{"formula": "atomic Cl on the Si-terminated MoSi2(112) surface (tetragonal phase)", "xc": "rev-vdW-DF2", "closest Cl(ads)–Si(surf) contact [Å]": 2.11}